Computed values

[ωB97M-V//ωB97X-D3(BJ)] gaseous Ir(C4H6), name: (butadiene)iridium: Ir 5d component of the MO hosting the attached electron after geometry relaxation of the anion = 62 %, Ir 6s component of the MO hosting the attached electron after geometry relaxation of the anion = 32 %, r.m.s. radius of the attached electron's orbital in the geometry-optimised anion = 1.6 Å
[ωB97M-V//ωB97X-D3(BJ)] gaseous IrI3, name: iridium triiodide (remark: a ground state's spin is unsure): Ir 5d component of the MO hosting the attached electron after geometry relaxation of the anion = 77 %, I 5p component of the MO hosting the attached electron after geometry relaxation of the anion = 22 %, r.m.s. radius of the attached electron's orbital in the geometry-optimised anion = 1.7 Å
[ωB97M-V//ωB97X-D3(BJ)] gaseous IrOCl2, name: dichlorooxoiridium: Ir 5d component of the MO hosting the attached electron after geometry relaxation of the anion = 51 %, O 2p component of the MO hosting the attached electron after geometry relaxation of the anion = 26 %, Cl 3p component of the MO hosting the attached electron after geometry relaxation of the anion = 21 %, r.m.s. radius of the attached electron's orbital in the geometry-optimised anion = 1.7 Å
[ωB97M-V//ωB97X-D3(BJ)] gaseous Ir(SiH3)(CO), name: carbonyl(silyl)iridium: Ir 5d component of the MO hosting the attached electron after geometry relaxation of the anion = 54 %, Ir 6s component of the MO hosting the attached electron after geometry relaxation of the anion = 41 %, r.m.s. radius of the attached electron's orbital in the geometry-optimised anion = 1.5 Å
[ωB97M-V//ωB97X-D3(BJ)] gaseous Ir(O2CH)2, name: bis(formato)iridium (remark: a ground state's spin is unsure): Ir 5d component of the MO hosting the attached electron after geometry relaxation of the anion = 93 %, O 2p component of the MO hosting the attached electron after geometry relaxation of the anion = 5 %, r.m.s. radius of the attached electron's orbital in the geometry-optimised anion = 1.2 Å
[ωB97M-V//ωB97X-D3(BJ)] gaseous Ir(C5Me5)(C2H4), name: (ethylene)(pentamethylcyclopentadienyl)iridium: Ir 5d component of the MO hosting the attached electron after geometry relaxation of the anion = 52 %, C 2p component of the MO hosting the attached electron after geometry relaxation of the anion = 33 %, H 1s component of the MO hosting the attached electron after geometry relaxation of the anion = 8 %, r.m.s. radius of the attached electron's orbital in the geometry-optimised anion = 1.9 Å
[ωB97M-V//ωB97X-D3(BJ)] gaseous Ir(dmae)2, name: bis(2-dimethylaminoethoxo)iridium (remark: more diffuse functions might bind the anion more; the ion is at best metastable): Ir 5d component of the MO hosting the attached electron after geometry relaxation of the anion = 84 %, O 2p component of the MO hosting the attached electron after geometry relaxation of the anion = 13 %, r.m.s. radius of the attached electron's orbital in the geometry-optimised anion = 1.4 Å
[ωB97M-V//ωB97X-D3(BJ)] gaseous Ir(O)H2, name: dihydridooxoiridium: Ir 5d component of the MO hosting the attached electron after geometry relaxation of the anion = 44 %, O 2p component of the MO hosting the attached electron after geometry relaxation of the anion = 29 %, Ir 6s component of the MO hosting the attached electron after geometry relaxation of the anion = 21 %, fraction of the excess-electron orbital not spanned by the occupied free-atom shells at the anion equilibrium geometry = 4 %, r.m.s. radius of the attached electron's orbital in the geometry-optimised anion = 1.5 Å